With DFT (r2SCAN), we obtain for Y3Zn3Ga [Imm2] an elastic constant (C11) of 80.2 GPa, an elastic constant (C12) of 58.9 GPa, an elastic constant (C13) of 41.6 GPa, an elastic constant (C22) of 121 GPa, an elastic constant (C23) of 51.6 GPa and an elastic constant (C33) of 125 GPa.